[r2SCAN] Ti2Nb3Mo4 (P-3m1, #164), (01-12) surface plane: surface energy γ = 2.69 J/m^2
[r2SCAN] Ag2CdSiTeS3 (Cm, #8), (0 0 1) surface plane: surface energy γ = 0.30 J/m^2
[r2SCAN] Ce3Rh4Si4 (Immm, #71), (1 0 5) surface plane (remark: perhaps lowered by a distortion): surface energy γ = 1.46 J/m^2
[r2SCAN+rVV10] CdSiSb2 (I-42d, #122), (2 1 1) surface plane: surface energy γ = 0.70 J/m^2
[r2SCAN] Ti8In4CN3 (P-3m1, #164), (0001) surface plane: surface energy γ = 1.99 J/m^2
[r2SCAN] Ti4MoIr3 (I4/mmm), (101) surface: surface energy γ = 2.65 J/m^2
[r2SCAN+rVV10] Li2BaAu3 (P6/mmm, #191), (20-21) surface plane: surface energy γ = 0.72 J/m^2
[r2SCAN] Zr5Si4 (P41212, #92), (2 0 1) surface plane: surface energy γ = 1.99 J/m^2
[r2SCAN+rVV10] Y2RhGa3 (Cm), (20-1) surface: surface energy γ = 1.20 J/m^2
[r2SCAN] Hf11N12 (P-1, #2), (2 -3 0) surface plane: surface energy γ = 1.66 J/m^2
[r2SCAN] Ca2La3Ge3 (P63/mcm, #193), (10-12) surface plane: surface energy γ = 0.82 J/m^2
[r2SCAN] GaSnO2 (R-3m, #166), (01-15) surface plane: surface energy γ = 0.52 J/m^2
[r2SCAN] Ca4RuN4 (P-1, #2), (1 0 0) surface plane: surface energy γ = 0.93 J/m^2
[r2SCAN] Nb2SiC (P63/mmc, #194), (10-12) surface plane: surface energy γ = 2.40 J/m^2
[r2SCAN] Y2In (Pnma), (010) surface: surface energy γ = 1.04 J/m^2
[r2SCAN] SrAl2Si2 (P-3m1), (11-20) surface: surface energy γ = 0.84 J/m^2